DFT results

We ran HSE06 on LuAuGe (F-43m, no. 216) (remark: without spin-orbit coupling) and found that its theoretical band gap is 0.27 eV. We ran HSEsol on Rb4LiSn8TeI2Cl17 (P1, no. 1) and found that its theoretical band gap is 2.86 eV. We ran r²SCAN+rVV10 on Sr2CaP2 (Cmc21, no. 36) and found that its theoretical band gap is 1.70 eV. When Sc2SeS2 (Immm, no. 71) is calculated with G0W0 with spin-orbit coupling, the theoretical band gap is 2.54 eV. We ran r²SCAN+U on CrTiSbO6 (P2/c, no. 13) and found that its theoretical band gap is 1.46 eV. When VSi2O2N3 (Cmcm) is calculated with r2SCAN, the theoretical band gap is 0.64 eV. We ran HSE06 on Pb7Mn2Si6O21 (P-1, no. 2) and found that its theoretical band gap is 3.75 eV. We ran r2SCAN on SrMgCoH6 (P4/nmm) and found that its theoretical band gap is 0.00 eV.